Ta6 cluster adsorbed on monolayer MoS2, lowest-energy structure found, unreacted with the surface / HSE06+D3(BJ)//r2SCAN+rVV10 (remark: the same calculation in r2SCAN+rVV10 missed its lab check; a much lower form may have been missed; rests on an intact structure that is metastable against reacting with the surface; the program warned about an electronic state) / fragmentation energy, N → 4 + 2 atoms, both fragments adsorbed: 5.01 eV